Simulation summary

formula & space group & system & method & remark & result \\
\hline
XeF2 on GaN(0001) with 75% of top Ga sites capped by OH and 25% by H2O & - & coverage 0.95 per nm², intact & r²SCAN+rVV10 & the slab has an unscreened polarization field; the surface is metastable, as it has a lower form; at best metastable, as a reacted form is lower in r2SCAN+rVV10 & smallest H-acceptor separation among surface-donated O-H···F hydrogen bonds 2.03 Å; largest-magnitude change in Xe-F bond length on adsorption (signed) 0.019 Å \\
clean α-Al2O3(0001) surface & - & surface Al atom (bonded to 3 O, and to N of the adsorbate; 0.4 Å above the adsorbate-free surface's top heavy atom) beside intact adsorbed NH, coverage 0.73 per nm² & r²SCAN ΔSCF on r²SCAN+rVV10 geometries & its calibration, in a metal, may not carry over & Al 2p3/2 binding energy (referenced to the vacuum level of the adsorbate-free surface, calibrated to one measured line) 78.65 eV \\
H interstitial in amorphous In-Si-O (In:Si = 5:1) & - & mean over samples & DD-PBE0 + transition-state theory with r²SCAN prefactors & a learned potential made the glass; the activation energy is too high, to judge by measurements on In-Ga-Zn oxides & log₁₀ D_q (cm² s⁻¹), q = +1, at 100 °C -19.3; log₁₀ D_q (cm² s⁻¹), q = +1, at 200 °C -15.5; log₁₀ D_q (cm² s⁻¹), q = +1, at 300 °C -13.0; log₁₀ D_q (cm² s⁻¹), q = +1, at 400 °C -11.3 \\
interstitial F in the Ti(0001) subsurface & - & 1.9 F atoms/nm², most stable site 2.15 to 4.3 Å deep & BEEF-vdW on rescaled rev-vdW-DF2 geometries & the same calculation in rev-vdW-DF2 missed its lab check on pure metals; magnetic, but relaxed without spin & absorption energy of fluorine with respect to gaseous HF minus half a molecule of H2 (negative values are exothermic) -1.00 eV; E − E(F on surface) 1.88 eV \\
Zr at the [1-10] Σ19 (116) symmetric tilt grain boundary in bcc Mo & - & most stable site, one solute atom per 0.61 nm² & DFT-r2SCAN & - & closest Zr-Mo separation at the solute atom 2.72 Å; net Bader charge of the Zr solute 1.47 e; Voronoi atomic volume of segregated Zr 20.7 Å^3 \\
HfZrO4 & P-1 & interstitial Mn, an ordered alloy & DFT-HSE06 & a lower state may be missing; a charge may not be stable; this method missed its lab check & highest stable defect charge state 4 e \\
a-In–Ga–Zn–O with cation ratio In:Ga:Zn = 1:4:1 & - & O atom (of a hydroxyl; neighbours Ga at 1.91 Å (which has 4 O), Ga at 1.93 Å (5 O); H at 0.983 Å; 0.98 Å from the defect) at interstitial H (charge +1; as a hydroxyl; nearest metals Ga at 2.4 Å, Ga at 2.4 Å, Ga at 2.8 Å, Zn at 2.9 Å and Ga at 3.0 Å) & r²SCAN with half a core hole & such values missed their lab check; a learned potential made the glass & O K-edge onset energy relative to that of the same atom in the defect-free cell 1.48 eV; shift in the center of gravity of the O K-edge absorption relative to the same atom without the defect 1.08 eV \\
α-cristobalite SiO2(101) with a single-silanol density of 4.9 nm⁻² & - & reaction O-SiF3* + H2O → O-SiF2(OH)* + HF (co-reactant's ligand exchange; following O-H* + SiF4 → O-SiF3* + HF; the grafted Si is bonded to one O of the surface), 1.63 nm² cell & transition-state theory on r²SCAN+rVV10 & this method missed its lab check on barriers; a higher saddle may lie on the way; the products lie above the transition state & log10 of the first-order rate constant in s⁻¹ for barrier crossing from the adsorbed state at 300 °C 5.7; log10 of the first-order rate constant in s⁻¹ for barrier crossing from the adsorbed state at 400 °C 6.5 \\
reactant-side complex on the gas-phase abstraction pathway from Ta(CH3)3Cl2 + Cl to Ta(CH2)(CH3)2Cl2 + HCl & - & doublet & ωB97X-D3(BJ) & - & carbon–hydrogen distance for the bond that the reaction cleaves 1.10 Å; MBO of the C–H bond that breaks in the reaction 0.93; Cl-H bond distance (bond that forms during the reaction) 2.84 Å; Mayer bond order of the Cl–H bond formed in the reaction 0.00 \\
Al(C2H5)F* → Al(C2H5)* + F* on the Al-terminated D0₂₃ ZrAl3(110) surface & - & - & rev-vdW-DF2 & this method puts whole depositions too far uphill & reaction energy with each species adsorbed separately 0.15 eV \\
orthorhombic dinickel silicide & #62 & vacancy-mediated migration of tungsten, on Ni's site, paired with a vacancy of Ni, axes b < a < c & optB86b-vdW on r²SCAN geometries & not checked against measurements; activation energies built on it missed their lab check & migration energy along [010] 1.77 eV; upper bound on the 3D migration barrier 2.37 eV; highest transition-state energy among the impurity hops, referenced to the ground-state impurity–vacancy complex 1.69 eV \\
aqueous cleavage of the Si-O bond of Si(OH)3-OGe(OH)3 (a cluster model of SiGe's oxide) by HF2⁻ with NH4⁺ & - & 3 further explicit waters, etchant at 1 mol/L, its parts already together, associative path & PBE0-D3(BJ)/SMD//B3LYP-D4 & this method missed its lab check; in ωB97M-V/SMD it lies below a neighboring minimum, so is no barrier from that side & ΔG‡(TS2, H transfer) measured from the separated reactants at 25 °C 24.0 kJ/mol; G(TS3, Si-O breaking) − ΣG(isolated reactants) at 25 °C 29.6 kJ/mol \\
a Si dangling bond (backed by three N) with As in place of the Si near the interface of Si3N4 on the polar faces of GaN & - & 1.0 Å into the amorphous Si3N4 from interface 2, the N face, (000-1), of GaN against Si3N4 & DFT-HSE06 & one site in one model; one charge is only metastable; the glass itself may hold the carrier; includes a wider rearrangement of the stack; this method missed its lab check & thermodynamic charge transition level ε(+1/0) referenced to the GaN valence band maximum 0.28 eV \\
a-In–Ga–Zn–O with cation ratio In:Ga:Zn = 5:1:3 & - & In atom (bonded to 5 O and 1 H; to 5 O without the defect; 2.31 Å from the defect) at an O vacancy with one H 3.7 Å away (charge +1; as H on metal; the missing O was bonded to 3 In and 1 Zn; the metals nearest to the vacant site are Zn at 1.6 Å, In at 2.1 Å, In at 2.6 Å, Zn at 3.0 Å and In at 3.0 Å) & LAK on r²SCAN geometries & such values missed their lab check, which had only other elements; a learned potential made the glass & ¹¹⁵In quadrupole coupling C_Q (eQV_zz/h) 307 MHz \\
amorphous ZrO2 on an amorphous Al2O3 substrate & - & O atom (bonded to 2 Al at 1.74 Å and 1 Zr at 2.50 Å; 1.7 Å from the defect's centre; 1.8 Å into the amorphous Al2O3 from the interface) at an O vacancy (charge +2; 3.0 Å into the amorphous Al2O3 from the interface) in a stack & DFT-HSE06 & one small model of the interface; includes a wider rearrangement of the stack & IAO partial charge on O in the ground state -0.92 e \\
layered hexagonal AlN co-doped with 16.7 cat% Zn and 16.7 cat% Zr, held flat & - & clamped to the wurtzite phase's (0001) plane at 0% biaxial strain, one quasi-random Al32Zn8Zr8N48 cell & HSE06 on r²SCAN+rVV10 geometries & this method missed its lab check & calculated VBM–CBM gap (counting any defect levels) 1.9 eV \\